Simulation summary

Pt2Ge3SeTe4 [Imm2]; r2SCAN; density of states within about 0.2 eV of the Fermi level 0.396 states/eV per atom
antiperovskite Gd₃AlC, -3.6% (001) biaxial strain; PBEsol; density of states within about 0.2 eV of the Fermi level 0.509 states/eV per atom; spin polarisation near the Fermi level -21.00 %; largest spin moment on one atom 6.945 μB; energy relative to the unstrained cell 34.64 meV/atom; mean in-plane stress, positive in tension -7.112 GPa
In4GaP3Bi2 [Imm2]; HSE06; density of states within about 0.2 eV of the Fermi level 0.032 states/eV per atom
TaWSiC3 [P3m1]; PBEsol; density of states within about 0.2 eV of the Fermi level 0.393 states/eV per atom; shear modulus (Hill average) 87.02 GPa; Young's modulus (Hill average) 232.1 GPa; elastic constant C11 384.3 GPa; elastic constant C12 136.3 GPa; elastic constant C13 153.5 GPa